DFT results

With r2SCAN meta-GGA, we obtain for Pt₁₇Ge₉ (Cm) a magnetic moment per atom of 0.00 Bohr magnetons per atom.
With r2SCAN meta-GGA, we obtain for NASICON-type Zr₂Na₄Si₃O₁₂ a magnetic moment per atom of 0.00 Bohr magnetons per atom.
Calculations on InYAs (P4/nmm) with r2SCAN meta-GGA yield a magnetic moment per atom of 0.00 Bohr magnetons per atom.
With r²SCAN+rVV10, we obtain for Sc₂Y₂O (P4/mmm) a magnetic moment per atom of 0.00 Bohr magnetons per atom.
Calculations on Au₂Pt₂Pd (Pmmn) with r2SCAN meta-GGA (remark: the magnetic order is undecided) yield a magnetic moment per atom of 0.06 Bohr magnetons per atom.
Calculations on Ag₁₃Pt₁₂Ir (R3̄) with r2SCAN meta-GGA yield a magnetic moment per atom of 0.00 Bohr magnetons per atom.
With r2SCAN meta-GGA, we obtain for LiBaAgSiO4 (I-4) a magnetic moment per atom of 0.00 Bohr magnetons per atom.
Calculations on Ti₂₁GaO₁₁ (R3m) with r2SCAN meta-GGA yield a magnetic moment per atom of 0.00 Bohr magnetons per atom.
Calculations on Li4Bi3SbSe8 (R-3m) with r2SCAN meta-GGA yield a magnetic moment per atom of 0.00 Bohr magnetons per atom.
Calculations on Cu₆La₉Ca₂RaN₁₂ (Amm2) with r2SCAN meta-GGA yield a magnetic moment per atom of 0.00 Bohr magnetons per atom.
With r2SCAN meta-GGA, we obtain for Ni₇Ti₂ (C2/m) a magnetic moment per atom of 0.00 Bohr magnetons per atom.
With r2SCAN meta-GGA, we obtain for gallium sesquisulfide (Ga₂S₃) (I4̄2d) a magnetic moment per atom of 0.00 Bohr magnetons per atom.